Relaxed structures from a DFT study of a Si vacancy near the interface of SiO2 on 4H-SiC(1-100)

They can include metastable forms and reference structures, such as a clean host or a free molecule. Learned potentials proposed many of the starting structures, and made any amorphous part.

A periodic cell (C80H4O69Si111, net moment 2 μB), relaxed in r2SCAN:
264
Lattice="12.3112 0 0 0 10.0772 0 -0.1149 0.7693 25.09" pbc="T T T"
Si 7.646 5.172 0.199
Si 4.535 5.283 0.211
C 7.794 7.075 0.221
C 4.628 7.193 0.167
H 3.04 10.027 0.184
C 1.507 7.181 0.268
Si 10.792 5.148 0.42
Si 1.493 5.293 0.362
C 10.78 7.036 0.441
Si 6.112 2.694 1.138
Si 3.039 2.785 1.145
C 9.174 4.544 1.147
C 6.093 4.579 1.061
Si 3.078 7.763 1.14
Si 6.19 7.776 1.056
Si 0.004 2.655 1.194
Si 9.203 2.699 1.235
C 3.034 4.675 1.242
Si 9.24 7.763 1.227
C 3.057 9.632 1.209
C 12.255 9.638 1.223
C 6.186 9.658 1.161
C 9.212 9.657 1.191
C 0.031 4.545 1.266
Si 0.021 7.762 1.261
Si 4.611 0.206 2.021
C 4.569 2.102 2.006
Si 1.517 0.197 2.06
Si 7.681 0.193 2.094
Si 10.739 0.189 2.113
C 1.546 2.091 2.055
C 7.648 2.089 2.07
C 10.756 2.083 2.087
Si 6.128 5.22 2.88
Si 9.2 5.217 2.933
C 3.098 7.135 2.916
C 6.184 7.119 2.851
Si 3.046 5.252 3.019
C 9.244 7.112 2.974
Si 0.018 5.208 3.059
C 0.058 7.11 3.063
Si 1.526 2.697 3.844
Si 4.586 2.711 3.795
Si 7.662 2.709 3.83
Si 10.752 2.706 3.845
C 4.604 4.596 3.804
C 7.657 4.596 3.806
C 10.739 4.593 3.833
Si 7.687 7.739 3.819
Si 4.638 7.752 3.771
C 4.609 9.642 3.8
C 7.68 9.627 3.849
C 1.518 9.658 3.841
Si 10.782 7.74 3.873
Si 1.652 7.785 3.932
C 10.747 9.624 3.868
C 1.528 4.602 4.059
Si 3.063 0.204 4.692
Si 6.131 0.189 4.703
Si 9.21 0.186 4.739
Si 12.286 0.189 4.732
C 3.063 2.081 4.694
C 6.122 2.081 4.687
C 9.207 2.083 4.72
C 12.288 2.075 4.714
C 4.58 7.119 5.548
C 1.51 4.789 5.618
Si 4.528 5.229 5.56
Si 7.656 5.231 5.583
Si 10.8 5.231 5.593
C 7.661 7.122 5.593
C 10.756 7.119 5.633
Si 2.946 7.766 6.311
C 0.135 4.607 6.396
C 2.873 4.594 6.386
Si -0.023 2.701 6.477
Si 3.021 2.693 6.457
Si 6.111 2.707 6.451
Si 9.207 2.716 6.49
C 6.082 4.595 6.452
C 9.232 4.603 6.478
Si 6.108 7.744 6.463
Si 9.2 7.747 6.502
C 3.019 9.646 6.456
C 6.115 9.633 6.473
C 9.202 9.637 6.507
C 12.259 9.664 6.51
Si 12.253 7.787 6.564
C 4.571 2.08 7.313
C 7.653 2.087 7.344
Si 4.564 10.255 7.338
C 1.49 2.074 7.361
C 10.744 2.108 7.394
Si 1.492 10.268 7.374
Si 7.654 10.268 7.366
Si 10.731 10.284 7.402
Si -0.022 5.231 8.234
Si 2.978 5.228 8.206
Si 6.092 5.228 8.213
C 2.981 7.12 8.16
C 6.114 7.119 8.227
Si 9.199 5.234 8.253
C 9.184 7.126 8.273
C 12.237 7.119 8.317
Si 1.47 2.699 9.125
Si 4.565 2.71 9.061
Si 7.643 2.713 9.111
C 1.471 4.587 9.145
C 4.556 4.602 9.108
C 7.633 4.601 9.076
Si 1.486 7.747 9.134
Si 4.567 7.732 9.079
Si 7.642 7.753 9.144
C 4.564 9.615 9.101
C 7.656 9.639 9.138
Si 10.738 2.723 9.178
C 10.732 4.612 9.171
Si 10.696 7.753 9.195
C 1.479 9.632 9.15
C 10.734 9.644 9.178
C 3.033 2.049 9.908
C 6.082 2.076 9.942
C 9.177 2.087 10.011
Si 3.036 10.229 10.001
Si 6.098 10.266 9.979
Si 9.193 10.28 10.045
C -0.034 2.102 10.106
Si -0.044 10.275 10.084
Si 7.622 5.24 10.822
Si 1.463 5.24 10.907
Si 4.608 5.225 10.939
C 1.498 7.13 10.918
C 4.622 7.117 10.882
C 7.651 7.137 10.928
Si 10.707 5.263 10.996
C 10.682 7.155 11.002
Si 3.015 2.701 11.605
Si 6.04 2.682 11.696
C 3.013 4.589 11.73
C 9.101 4.564 11.743
C 6.109 9.68 11.746
Si 9.187 2.69 11.782
C 6.176 4.557 11.825
Si 3.086 7.701 11.758
Si -0.051 7.768 11.805
Si 6.138 7.805 11.808
C 3.051 9.572 11.786
C 9.194 9.698 11.837
Si -0.036 2.758 11.925
C 12.246 4.654 11.921
Si 9.143 7.819 11.879
C -0.041 9.63 11.883
C 1.591 2.051 12.647
C 4.495 2.093 12.582
C 7.578 2.124 12.614
Si 4.568 10.28 12.644
C 10.71 2.093 12.711
Si 1.549 10.222 12.689
Si 7.618 10.335 12.663
Si 10.738 10.295 12.791
O 8.675 4.959 13.114
O 3.274 6.93 13.213
O 12.229 7.11 13.309
Si 2.98 5.339 13.437
O 6.341 7.505 13.444
Si 7.13 4.464 13.494
O 8.932 7.571 13.512
Si 0.068 5.511 13.61
H 10.639 2.486 13.736
O 2.105 2.527 13.946
O 7.283 2.852 13.864
H 4.606 9.824 14.048
Si 3.75 2.777 14.117
O 1.553 5.252 14.181
O 1.714 9.715 14.221
O 7.566 9.731 14.181
O 3.993 4.405 14.312
Si 7.61 8.101 14.332
O 10.804 9.832 14.365
O 6.635 5.142 14.839
O 11.377 5.095 14.807
O 4.187 2.076 15.479
O 2.781 7.732 15.746
Si 1.75 8.994 15.666
O 7.619 7.833 15.93
Si 11.174 9.412 15.892
O 0.222 8.518 15.958
Si 11.34 4.689 16.374
Si 6.111 5.161 16.366
O 11.023 3.102 16.46
O 5.074 6.407 16.451
O 9.939 8.675 16.599
O 11.51 0.618 16.8
Si 3.985 7.523 16.828
O 2.274 10.089 16.757
Si 4.199 2.838 16.909
O 5.493 3.779 16.937
O 2.962 3.865 17.09
O 0.458 4.935 17.138
O 10.134 5.464 17.102
O 4.624 9.025 17.079
O 7.433 5.26 17.242
Si 8.488 8.357 17.238
Si 11.703 2.036 17.471
O 0.944 2.427 17.713
Si 3.591 10.147 17.717
Si 1.541 3.931 17.838
O 4.175 1.571 17.925
Si 8.796 5.536 18.012
O 7.783 9.649 17.977
O 3.268 7.103 18.226
O 8.655 7.145 18.339
O 11.043 2.145 18.936
O 8.888 4.373 19.158
O 3.211 9.591 19.195
O 1.826 4.338 19.376
Si 8.035 10.21 19.515
Si 3.365 8.013 19.567
O 9.605 9.787 19.646
O 7.908 1.793 19.796
O 4.852 7.771 20.147
Si 8.576 3.257 20.329
O 11.735 8.174 20.342
Si 11.299 2.169 20.537
O 2.124 7.607 20.495
O 7.032 9.328 20.492
Si 10.705 9.379 20.755
Si 1.222 4.35 20.876
O 0.219 3.091 21.017
O 11.561 0.652 21.052
O 9.926 2.802 21.107
O 0.406 5.748 21.061
Si 0.64 7.354 21.078
Si 6.139 8.069 21.079
O 6.989 6.693 21.253
O 7.811 4.19 21.455
O 2.44 4.165 21.963
O 9.744 8.963 21.978
Si 7.841 5.656 22.182
O 9.29 6.418 22.397
O 5.504 8.329 22.539
O 0.631 7.901 22.587
Si 9.439 7.887 23.11
O 2.945 8.956 23.138
Si 2.733 4.515 23.517
Si 4.488 8.921 23.624
O 7.328 5.478 23.725
Si 1.413 8.787 23.67
O 0.787 10.306 23.711
O 4.982 10.488 23.741
O 4.079 5.43 23.794
O 7.665 0.9 23.865
O 10.515 0.872 23.907
O 8.052 8.25 23.926
O 1.446 5.417 23.951
H 10.785 5.496 24.103
O 10.708 8.123 24.108
Si 12.001 1.037 24.591
Si 6.186 1.117 24.556
Si 9.087 1.207 24.611
O 2.861 3.265 24.587
O 5.972 2.728 24.747
O -0.077 2.658 24.8
O 9.097 2.83 24.823

A periodic cell (C80H4O69Si111, charge -1, net moment 3 μB), relaxed in r2SCAN:
264
Lattice="12.3112 0 0 0 10.0772 0 -0.1149 0.7693 25.09" pbc="T T T"
Si 7.66 5.174 0.198
Si 4.555 5.289 0.185
C 7.793 7.08 0.21
C 4.634 7.205 0.155
H 3.048 10.059 0.183
Si 1.505 5.307 0.348
C 1.516 7.199 0.25
Si 10.799 5.158 0.408
C 10.776 7.05 0.391
Si 6.126 2.702 1.141
Si 3.049 2.798 1.147
C 6.107 4.586 1.052
C 9.185 4.553 1.142
Si 3.085 7.784 1.134
Si 6.194 7.782 1.06
Si 0.013 2.671 1.204
Si 9.217 2.709 1.242
C 3.063 4.69 1.2
Si -0.001 7.777 1.206
Si 9.244 7.768 1.213
C 3.064 9.654 1.204
C 6.195 9.665 1.162
C 9.223 9.664 1.19
C 12.266 9.658 1.214
C 0.041 4.558 1.251
Si 4.619 0.218 2.025
C 4.58 2.114 2.005
Si 1.525 0.215 2.077
Si 7.692 0.199 2.098
Si 10.75 0.2 2.119
C 1.556 2.125 2.08
C 7.66 2.095 2.072
C 10.767 2.093 2.093
Si 6.148 5.225 2.877
Si 9.225 5.222 2.947
C 6.179 7.126 2.852
C 3.093 7.154 2.907
Si 0.017 5.231 3.047
Si 3.087 5.274 2.965
C 0 7.121 2.959
C 9.235 7.117 2.957
Si 4.594 2.719 3.801
Si 7.678 2.712 3.838
C 4.624 4.609 3.795
C 7.674 4.599 3.805
C 10.76 4.6 3.848
Si 1.552 7.731 3.829
Si 7.692 7.741 3.82
Si 4.633 7.768 3.781
C 1.526 9.624 3.841
C 7.69 9.63 3.85
C 4.619 9.654 3.801
Si 10.774 2.72 3.865
Si 1.532 2.758 3.885
Si 10.77 7.732 3.862
C 10.759 9.627 3.867
C 1.592 4.697 4.015
Si -0.006 0.192 4.741
Si 3.066 0.189 4.701
Si 6.145 0.196 4.709
Si 9.226 0.184 4.743
C -0.006 2.093 4.737
C 3.068 2.084 4.697
C 6.131 2.087 4.689
C 9.218 2.082 4.726
C 1.888 5.375 5.404
Si 4.6 5.244 5.561
Si 7.673 5.224 5.593
C 1.602 6.921 5.565
C 4.63 7.133 5.56
C 7.684 7.115 5.59
C 10.763 7.084 5.611
Si 10.808 5.145 5.708
Si 2.997 2.752 6.441
C 2.943 4.691 6.351
Si 6.117 2.709 6.457
Si 9.207 2.696 6.506
Si 12.219 2.826 6.525
C 6.113 4.594 6.457
C 9.182 4.576 6.508
Si 0.003 7.639 6.491
Si 3.079 7.721 6.465
Si 9.232 7.723 6.487
Si 6.151 7.75 6.47
C -0.001 9.572 6.486
C 3.045 9.615 6.465
C 6.134 9.64 6.479
C 9.221 9.615 6.504
C 1.483 2.087 7.338
C 4.557 2.107 7.304
Si 4.577 10.27 7.339
C 7.649 2.072 7.355
C 10.724 2.055 7.414
Si 10.767 10.237 7.389
Si 1.504 10.265 7.358
Si 7.677 10.259 7.37
Si 12.185 5.143 8.191
Si 2.991 5.242 8.214
Si 6.103 5.223 8.221
C 6.139 7.116 8.238
Si 9.191 5.212 8.271
C -0.036 7.084 8.286
C 3.055 7.127 8.258
C 9.207 7.106 8.269
Si 1.47 2.705 9.099
Si 4.567 2.71 9.061
Si 7.647 2.702 9.12
C 1.466 4.59 9.116
C 4.564 4.598 9.116
C 7.625 4.59 9.101
Si 1.497 7.736 9.138
Si 4.612 7.734 9.127
Si 7.673 7.74 9.145
C 1.494 9.627 9.145
C 4.587 9.62 9.109
C 7.673 9.625 9.143
Si 10.73 2.701 9.185
C 10.68 4.581 9.236
Si 10.738 7.724 9.172
C 10.754 9.618 9.175
C 3.034 2.046 9.903
C 6.085 2.069 9.948
C 9.173 2.066 10.031
Si 3.047 10.228 9.994
Si 6.117 10.262 9.983
Si 9.211 10.263 10.04
C -0.026 2.093 10.101
Si -0.029 10.265 10.073
Si 7.63 5.228 10.841
Si 1.461 5.234 10.879
Si 4.617 5.217 10.945
C 1.509 7.123 10.922
C 4.652 7.111 10.916
C 7.67 7.127 10.935
Si 10.698 5.247 11.018
C 10.703 7.139 10.992
Si 3.017 2.696 11.596
Si 6.047 2.671 11.698
C 3.012 4.583 11.726
Si 9.191 2.682 11.794
C 6.177 4.545 11.841
C 9.1 4.56 11.786
Si 3.096 7.692 11.761
Si -0.04 7.756 11.799
Si 6.162 7.795 11.821
C 3.063 9.563 11.785
C 6.125 9.67 11.755
C 9.211 9.685 11.837
Si -0.029 2.748 11.912
C 12.254 4.643 11.918
Si 9.169 7.808 11.868
C -0.029 9.619 11.88
C 1.597 2.043 12.641
C 4.497 2.084 12.582
C 7.581 2.112 12.627
Si 4.578 10.271 12.641
C 10.721 2.082 12.713
Si 1.558 10.216 12.678
Si 7.636 10.323 12.664
Si 10.752 10.286 12.783
O 8.66 4.936 13.158
O 3.271 6.922 13.221
O 12.235 7.1 13.309
Si 2.976 5.329 13.429
Si 7.115 4.44 13.508
O 6.37 7.492 13.457
O 8.966 7.554 13.508
Si 0.075 5.5 13.598
H 10.66 2.473 13.738
O 2.107 2.513 13.947
O 7.266 2.828 13.881
H 4.615 9.818 14.048
Si 3.75 2.769 14.111
O 1.555 5.241 14.188
O 1.718 9.715 14.217
O 7.598 9.716 14.184
O 3.988 4.397 14.313
Si 7.646 8.086 14.326
O 10.815 9.828 14.365
O 11.38 5.087 14.799
O 6.614 5.12 14.854
O 4.186 2.079 15.484
O 2.789 7.736 15.742
Si 1.756 8.995 15.656
O 7.643 7.814 15.926
Si 11.184 9.41 15.888
O 0.232 8.517 15.962
Si 11.337 4.686 16.362
Si 6.104 5.156 16.378
O 11.021 3.098 16.459
O 5.077 6.409 16.471
O 9.955 8.671 16.606
O 11.514 0.614 16.804
Si 3.985 7.526 16.83
O 2.275 10.091 16.751
Si 4.19 2.84 16.91
O 5.484 3.78 16.964
O 2.955 3.868 17.096
O 0.449 4.934 17.139
O 10.13 5.458 17.092
O 4.622 9.027 17.091
Si 8.5 8.349 17.232
O 7.429 5.256 17.252
Si 11.701 2.034 17.471
O 0.941 2.427 17.717
Si 3.584 10.149 17.717
Si 1.533 3.934 17.841
O 4.165 1.574 17.931
Si 8.798 5.532 18.009
O 7.784 9.641 17.963
O 3.252 7.106 18.221
O 8.664 7.141 18.341
O 11.041 2.148 18.936
O 8.895 4.367 19.154
O 3.194 9.595 19.194
O 1.812 4.343 19.379
Si 8.033 10.205 19.5
Si 3.35 8.016 19.561
O 9.607 9.793 19.623
O 7.903 1.789 19.783
O 4.841 7.775 20.133
Si 8.569 3.253 20.323
O 11.72 8.17 20.346
Si 11.293 2.168 20.538
O 2.111 7.605 20.488
O 7.029 9.32 20.473
Si 10.692 9.38 20.748
Si 1.215 4.352 20.884
O 11.553 0.65 21.047
O 0.209 3.093 21.02
O 9.916 2.796 21.105
O 0.4 5.75 21.072
Si 0.631 7.357 21.085
Si 6.128 8.068 21.067
O 6.961 6.681 21.238
O 7.796 4.186 21.441
O 9.701 8.976 21.949
O 2.44 4.161 21.96
Si 7.824 5.654 22.171
O 9.269 6.427 22.356
O 5.496 8.34 22.522
O 0.636 7.925 22.582
Si 9.402 7.894 23.081
O 2.955 8.982 23.122
Si 2.746 4.522 23.514
Si 4.496 8.937 23.62
O 7.333 5.48 23.717
Si 1.426 8.81 23.664
O 0.794 10.327 23.703
O 5.002 10.5 23.732
O 4.101 5.431 23.763
O 7.68 0.91 23.865
O 10.528 0.889 23.904
O 1.462 5.435 23.932
O 8.019 8.247 23.901
H 10.783 5.502 24.089
O 10.675 8.127 24.059
Si 6.202 1.125 24.561
Si 12.014 1.062 24.594
Si 9.101 1.219 24.617
O 2.867 3.273 24.584
O 5.985 2.735 24.748
O -0.06 2.68 24.802
O 9.107 2.841 24.825

A periodic cell (C80H4O69Si111, charge -4), relaxed in r2SCAN:
264
Lattice="12.3112 0 0 0 10.0772 0 -0.1149 0.7693 25.09" pbc="T T T"
Si 7.641 5.159 0.217
Si 4.544 5.27 0.17
C 7.77 7.065 0.213
C 1.5 7.179 0.244
C 4.621 7.19 0.152
H 3.054 10.027 0.175
Si 10.75 5.14 0.345
Si 1.491 5.279 0.323
C 10.751 7.034 0.373
C 6.09 4.572 1.047
Si 3.028 2.789 1.13
C 9.163 4.537 1.135
C 12.288 4.534 1.123
C 3.07 4.682 1.147
Si 6.171 7.767 1.076
Si 0.003 2.658 1.159
Si 6.103 2.688 1.155
Si 9.202 2.694 1.246
Si 3.063 7.753 1.166
Si 9.228 7.754 1.214
Si 12.289 7.75 1.213
C 3.057 9.62 1.195
C 9.203 9.65 1.188
C 12.239 9.629 1.191
C 6.178 9.65 1.168
Si 4.592 0.202 2.043
C 1.54 2.068 1.999
C 4.56 2.099 2.003
Si 1.512 0.202 2.05
Si 7.675 0.188 2.109
Si 10.742 0.186 2.118
C 7.644 2.083 2.074
C 10.757 2.078 2.074
Si 6.104 5.211 2.9
Si 9.206 5.205 2.943
C 3.062 7.13 2.919
C 6.157 7.112 2.857
C 12.293 7.097 2.943
Si 0.032 5.184 2.989
Si 3.004 5.229 2.983
C 9.216 7.106 2.951
C 1.524 4.551 3.69
Si 4.561 2.721 3.817
Si 7.66 2.707 3.848
Si 1.524 2.776 3.826
C 4.591 4.599 3.805
C 7.653 4.592 3.801
C 10.742 4.589 3.818
Si 4.591 7.738 3.802
Si 7.672 7.729 3.821
C 1.508 9.648 3.799
C 4.601 9.636 3.81
Si 10.77 2.714 3.853
Si 1.52 7.722 3.89
Si 10.774 7.718 3.854
C 7.676 9.62 3.853
C 10.747 9.616 3.86
Si -0.008 0.196 4.735
Si 3.039 0.196 4.712
Si 6.123 0.185 4.717
Si 9.219 0.18 4.743
C -0.018 2.085 4.715
C 3.05 2.084 4.702
C 6.119 2.078 4.696
C 9.21 2.078 4.723
Si 4.535 5.209 5.617
Si 7.664 5.218 5.598
Si 10.799 5.208 5.631
C 4.603 7.119 5.576
C 7.673 7.114 5.593
C 10.752 7.111 5.614
C 1.517 7.268 5.607
Si 3.01 7.717 6.449
Si 6.12 2.715 6.47
Si 9.224 2.717 6.503
Si -0.023 2.775 6.486
Si 3.042 2.777 6.471
C 6.142 4.597 6.459
C 9.19 4.601 6.475
Si 0.029 7.713 6.468
Si 6.125 7.733 6.463
Si 9.226 7.732 6.48
C 3.072 9.643 6.495
C 6.141 9.622 6.487
C 9.213 9.621 6.51
C 12.265 9.641 6.514
C 12.143 4.549 6.586
C 3.185 4.551 6.575
C 4.606 2.058 7.34
C 1.501 2.081 7.361
C 7.669 2.076 7.36
C 10.739 2.068 7.413
Si 1.511 10.272 7.353
Si 4.594 10.266 7.351
Si 7.676 10.262 7.365
Si 10.755 10.272 7.392
Si -0.036 5.209 8.22
Si 3.049 5.207 8.214
Si 6.116 5.211 8.227
C 6.148 7.11 8.25
Si 9.225 5.215 8.255
C -0.033 7.113 8.295
C 3.066 7.113 8.276
C 9.216 7.115 8.274
Si 1.492 2.708 9.101
Si 4.597 2.716 9.065
Si 7.668 2.705 9.118
C 7.66 4.592 9.112
Si 1.518 7.729 9.126
Si 4.612 7.72 9.126
Si 7.679 7.739 9.139
C 4.604 9.606 9.134
Si 10.752 2.724 9.173
C 1.494 4.584 9.157
C 4.621 4.597 9.209
Si 10.75 7.736 9.166
C 1.505 9.623 9.159
C 7.684 9.626 9.153
C 10.757 9.627 9.187
C 10.721 4.608 9.255
C 3.058 2.043 9.916
C 6.115 2.066 9.972
C 9.196 2.075 10.038
Si 3.062 10.225 9.988
Si 6.13 10.26 9.987
Si 9.222 10.271 10.037
C -0.011 2.094 10.112
Si -0.018 10.269 10.063
Si 7.657 5.227 10.849
Si 1.49 5.229 10.89
C 1.523 7.121 10.941
C 4.669 7.108 10.944
C 7.685 7.129 10.949
Si 4.656 5.212 10.975
Si 10.714 5.25 11.019
C 10.716 7.145 11.007
Si 3.037 2.699 11.595
Si 6.075 2.676 11.707
Si 9.211 2.689 11.793
C 3.036 4.583 11.759
C 9.127 4.566 11.809
Si 3.11 7.689 11.768
Si -0.023 7.755 11.801
Si 6.174 7.794 11.825
C 3.077 9.563 11.8
C 6.143 9.67 11.774
C 9.222 9.688 11.848
Si -0.012 2.752 11.906
C 6.217 4.547 11.89
C -0.04 4.645 11.937
Si 9.185 7.809 11.867
C -0.017 9.62 11.888
C 1.614 2.047 12.645
C 4.52 2.087 12.596
C 7.606 2.113 12.648
Si 4.592 10.273 12.644
C 10.74 2.084 12.72
Si 1.569 10.222 12.665
Si 7.652 10.326 12.67
Si 10.765 10.291 12.772
O 8.702 4.929 13.199
O 3.275 6.925 13.247
O -0.061 7.105 13.326
Si 2.986 5.33 13.443
Si 7.157 4.431 13.526
O 6.384 7.49 13.476
O 8.985 7.56 13.522
Si 0.093 5.502 13.594
H 10.675 2.474 13.744
O 7.311 2.821 13.917
O 2.121 2.507 13.963
Si 3.762 2.774 14.107
H 4.624 9.827 14.058
O 1.564 5.244 14.217
O 1.708 9.736 14.224
O 7.617 9.72 14.202
Si 7.661 8.09 14.322
O 3.994 4.401 14.35
O 10.82 9.84 14.373
O 11.391 5.098 14.807
O 6.656 5.104 14.89
O 4.19 2.083 15.494
Si 1.752 9.012 15.647
O 2.787 7.756 15.746
O 7.656 7.811 15.934
Si 11.185 9.418 15.883
O 0.235 8.528 15.981
Si 11.322 4.689 16.355
Si 6.097 5.165 16.386
O 11.01 3.101 16.463
O 5.071 6.424 16.465
O 9.964 8.677 16.618
O 11.508 0.617 16.817
Si 3.982 7.542 16.825
O 2.268 10.106 16.752
Si 4.174 2.853 16.906
O 5.463 3.799 16.987
O 2.933 3.876 17.092
O 10.097 5.45 17.074
O 4.618 9.044 17.098
O 0.421 4.938 17.162
Si 8.508 8.352 17.232
O 7.385 5.282 17.318
Si 11.69 2.04 17.476
O 0.93 2.432 17.72
Si 3.573 10.164 17.717
Si 1.517 3.94 17.845
O 4.148 1.591 17.939
Si 8.787 5.538 18.02
O 7.782 9.641 17.964
O 3.246 7.119 18.214
O 8.682 7.149 18.349
O 11.03 2.16 18.939
O 8.906 4.361 19.151
O 3.175 9.607 19.19
O 1.809 4.344 19.378
Si 8.029 10.199 19.506
Si 3.335 8.027 19.559
O 9.606 9.8 19.616
O 7.898 1.788 19.783
O 4.828 7.794 20.114
Si 8.563 3.256 20.329
O 11.706 8.17 20.345
Si 11.288 2.173 20.544
O 2.089 7.607 20.466
O 7.021 9.312 20.468
Si 10.68 9.38 20.756
Si 1.222 4.356 20.892
O 11.549 0.651 21.034
O 0.206 3.098 21.009
O 9.909 2.798 21.108
O 0.39 5.75 21.051
Si 0.618 7.358 21.093
Si 6.103 8.068 21.079
O 6.907 6.664 21.226
O 7.777 4.192 21.423
O 2.459 4.161 21.933
O 9.672 8.987 21.936
Si 7.801 5.663 22.171
O 9.235 6.459 22.277
O 5.462 8.35 22.512
O 0.628 7.923 22.577
Si 9.377 7.897 23.076
O 2.938 8.976 23.112
Si 2.774 4.53 23.504
Si 4.471 8.932 23.647
O 4.139 5.431 23.708
O 7.344 5.475 23.711
Si 1.414 8.799 23.687
O 0.76 10.307 23.675
O 4.989 10.493 23.728
O 7.657 0.891 23.862
O 10.492 0.867 23.884
O 1.487 5.455 23.871
O 7.988 8.217 23.883
H 10.599 5.543 24.005
O 10.653 8.135 24.034
O 2.881 3.266 24.541
Si 11.981 1.034 24.588
Si 6.184 1.111 24.581
Si 9.078 1.202 24.627
O -0.106 2.653 24.747
O 5.978 2.722 24.749
O 9.08 2.825 24.82
